B2 YIn, neutral In vacancy (V(In)), 32-atom supercell, Y-rich conditions
functional: r2SCAN+SOC
defect formation energy: 0.09 eV

bismuth selenoiodide (BiSeI) in Pnma, (010) surface, 4.2 Å thick film
functional: DFT-r2SCAN
computed E_g: 2.38 eV
measured: bulk BiSeI (Pnma): optical gap 1.32 eV (light polarised E perpendicular to c)

MgAl2Se4 in I-42m
functional: DFT-r2SCAN
lattice parameter a: 5.462 Å
cell length c: 11.87 Å

Be17Hf2 in R-3m, neutral Be vacancy (V(Be)) (12-fold site), 38-atom supercell, Be-rich conditions
functional: PET-MAD-S 1.6 (machine-learned potential)
defect formation energy: 1.75 eV

(100)-oriented TiSiSb surface in P4/nmm, 5.4 Å thick film
functional: DFT-r2SCAN
work function Φ: 4.38 eV

(110)-oriented EuHg surface in Pm-3m, 10.7 Å thick film
functional: DFT-PBEsol
spin polarization near the Fermi level: 57.09 %
largest on-site spin moment: 6.914 μ_B

Fr2MnCl4 in I4/mmm
functional: DFT-HSE06
computed widest DOS gap near the Fermi level E_F: 5.098 eV
computed energy gap between occupied and unoccupied states: 5.098 eV
largest on-site spin moment: 4.551 μ_B

(110)-oriented Hf2MnRh surface in P4/mmm, 4.5 Å thick film
functional: DFT-PBEsol
magnetic moment per atom: 0.47 μB/atom

(100)-oriented BaCoSi2 surface in Pmmn, 5.8 Å thick film
functional: vdW-DF3-opt1
remark: doubtful: it includes the strain energy of another functional's geometry
surface energy per unit area: 1.23 J m-2

MgAuZn2 in I-4m2
functional: DFT-r2SCAN
formation energy from the elements: -0.25 eV/atom

ordered Si0.5Sn0.5 in C2, Sn-site Sb (Sb(Sn)) (site 3 of 5), 1 in every 15 substituted
functional: r2SCAN+SOC
remark: doubtful: it includes the strain energy of another functional's geometry
substitution energy: 0.52 eV

Fr6H2BrF3 in Cm
functional: DFT-PBEsol
V/N: 33.0 Å^3/atom

(001)-oriented Cr3Co surface in Cmcm, 6.0 Å thick film
functional: DFT-PBEsol
remark: doubtful
magnetic moment per atom: 0.33 μB/atom

(010)-oriented PdNiSn4 surface in P21/c, 3.5 Å thick film
functional: DFT-r2SCAN
work function Φ: 4.34 eV

Ti3GeN2 in P63/mmc, S substituting for N, 1 in 16
functional: DFT-PBEsol
D(E) averaged from about 0.4 eV below to about 0.4 eV above E_F: 0.464 states/eV per atom

(100)-oriented HfNb4N5 surface in I4/m, 7.0 Å thick film
functional: DFT-r2SCAN
surface energy per unit area: 1.96 J m-2

Zn3TeSe2 in I212121
functional: DFT-PBEsol
median of the energy distribution of optical transitions: 3.900 eV
ΔE_mix vs. P6422 ZnTe and P6422 ZnSe: 17.21 meV atom⁻¹

Nb4MoS10 in R3m
functional: r2SCAN+D3(BJ)
lattice parameter a: 3.302 Å
cell length c: 90.69 Å

La2Co2Si in R-3m, neutral La self-interstitial (La(i)), 35-atom cell, chemical potentials of the pure elements
functional: DFT (LDA)
remark: doubtful: it includes the strain energy of another functional's geometry
defect formation energy: 0.98 eV

Zr6MnSn2 in P-62m, neutral Mn-on-Sn antisite, 27-atom cell
functional: DFT-HSE06
largest on-site spin moment: 4.439 μ_B

(10-10)-oriented LiPrGe surface in P-62m, 6.2 Å thick film
functional: DFT-PBEsol
largest on-site spin moment: 2.164 μ_B

Ir3Co4 in I4/mmm
functional: r2SCAN+rVV10
D(E) averaged from about 0.4 eV below to about 0.4 eV above E_F: 1.062 states/eV per atom
spin polarization near the Fermi level: -43.74 %
largest on-site spin moment: 2.114 μ_B

(11-20)-oriented FrLuS2 surface in R-3m, 6.0 Å thick film
functional: DFT-PBEsol
VBM depth below vacuum: 3.83 eV

Nb6PtAl in Pm-3, neutral Pt-on-Nb antisite (Pt(Nb)), 32-atom cell, chemical potentials of the pure elements
functional: BLYP
remark: doubtful: it includes the strain energy of another functional's geometry
defect formation energy: -1.16 eV

CsZnCdBO3Cl2 in R3
functional: PBEsol+D3
V/N: 23.7 Å^3/atom

(11-20)-oriented NaLi2LaP2 surface in P-3m1, 10.7 Å thick film
functional: MS0
CBM depth below vacuum: 2.48 eV

(010)-oriented Au3InSbBi surface in P21/m, 6.1 Å thick film
functional: DFT-r2SCAN
remark: doubtful: it includes the strain energy of another functional's geometry
surface energy per unit area: 0.51 J m-2

(100)-oriented Hf2AlSi2 surface in Immm, 9.6 Å thick film
functional: PET-OMat-S (machine-learned potential)
surface energy per unit area: 1.66 J m-2

(100)-oriented UBiTe surface in P4/nmm, 8.7 Å thick film
functional: PBEsol+D4
magnetic moment per atom: 0.86 μB/atom

hexagonal gadolinium indate, O-site F (F(O)) (site 4 of 4), 1 in every 18 substituted
functional: DFT-HSE06
computed widest DOS gap near the Fermi level E_F: 2.721 eV
computed energy gap between occupied and unoccupied states: 0.000 eV

V4CP2N in P-3m1, neutral N vacancy (Vac(N)), supercell of 32 atoms
functional: PBEsol+DMFT
largest local d moment surviving at long times in the paramagnet: 0.210 μ_B
highest instantaneous on-site magnetic moment of the d electrons: 1.840 μ_B

(100)-oriented SrAc2S2H4 surface in I4/mmm, 4.2 Å thick film
functional: DFT-r2SCAN
computed E_g: 2.67 eV